First-principles data

Q: What does DD-r²SCAN give for O on C's site next to a vacancy of C in 4H-SiC [P63mc] (on the hexagonal site of C and the quasi-cubic site of C, net spin 0 μB at charge +2 and 1 μB at charge +1) (remark: such barriers missed their lab check, and real ones can be far lower)?
A: The non-radiative electron-capture barrier by Marcus theory, starting from charge state +2 is 1.08 eV, the classical hole capture barrier at charge +1 from the configuration coordinate diagram is 0.43 eV and the Marcus hole-capture barrier, q = +1 is 0.27 eV.